| formula | space group | case | method | remark | energy relative to the parallel start [meV per Fe atom] |
|---|---|---|---|---|---|
| Ir2Fe | No. 12 | spin spiral, turn angle 120° | LDA | doubtful | -1.805 |
| iron (Fe) | No. 225 | ++−− spin pattern | MS-B86bl | doubtful | -73.34 |